polar orthorhombic HfO$_{2}$ (Pca2$_{1}$, orthorhombic), Ti-on-Hf substitution by DD-RSH-CAM (remark: less sure for a partly filled d or f shell; the carriers may be the host's own; a charge may not be stable; this method missed its lab check) -> transition level ε(2+/0) measured from the VBM 1.65 eV, transition level ε(2+/0) measured down from the CBM 5.46 eV
4H-SiC, F-on-C substitution, on the hexagonal site of C, net spin 1 μB at charge 0 and 0 μB at charge -1, in a metastable form at charge 0 by r²SCAN (remark: this method missed its lab check) -> transition level ε(0/-) measured from the VBM 2.52 eV, transition level ε(0/-) measured down from the CBM 0.09 eV
HfZrO$_{4}$ (P-1, triclinic), Cr-on-Hf substitution, an ordered alloy by G0W0 from r2SCAN + r2SCAN relaxation energies (remark: less sure for a partly filled d or f shell; the host's gap may be too narrow; not converged with the cell's size; not checked against measurements) -> transition level ε(2+/+) measured from the VBM 0.89 eV
beta-Ga2O3 (C2/m), As on O's site, on the O site with 3 Ga neighbours at a mean 1.91 Å, net spin 0 μB at charge +1 and 1 μB at charge 0, in a metastable form at charge +1 by r²SCAN (remark: one charge is never the lowest (negative U); this method missed its lab check) -> transition level ε(+/0) measured from the VBM 1.91 eV, transition level ε(+/0) measured down from the CBM 1.11 eV
alpha-quartz SiO2 (P3221), interstitial P by G0W0 from r2SCAN + r2SCAN relaxation energies (remark: a lower state may be missing; the host's gap may be too narrow; not converged with the cell's size; not checked against measurements) -> transition level ε(+/0) measured from the VBM 4.48 eV, transition level ε(0/-) measured from the VBM 6.38 eV
beta-Si$_{3}$N$_{4}$, Bi-on-Si substitution by r2SCAN with HSE06 band edges (remark: spin-orbit coupling matters here, and is left out; a charge may not be stable; the host's gap may be too narrow; this method missed its lab check) -> transition level ε(+/0) measured from the VBM 1.87 eV, transition level ε(+/0) measured down from the CBM 3.90 eV, transition level ε(0/-) measured from the VBM 1.92 eV, transition level ε(0/-) measured down from the CBM 3.85 eV
rhombohedral AlF$_{3}$, C interstitial defect by G0W0 from r2SCAN + r2SCAN relaxation energies (remark: a lower state may be missing; the host's gap may be too narrow; not converged with the cell's size; not checked against measurements) -> transition level ε(+/0) measured from the VBM 6.19 eV, transition level ε(0/-) measured from the VBM 9.25 eV, transition level ε(-/2-) measured from the VBM 12.11 eV
B_S point defect in suspended monolayer 2H-WS$_{2}$ by HSE (remark: such values missed their lab check) -> transition level ε(+/0) measured from the VBM -0.12 eV, transition level ε(+/0) measured down from the CBM 2.48 eV, (+1/0) charge transition level relative to the vacuum level -6.23 eV, transition level ε(0/-) measured from the VBM 0.85 eV, transition level ε(0/-) measured down from the CBM 1.51 eV, (0/-1) charge transition level relative to the vacuum level -5.26 eV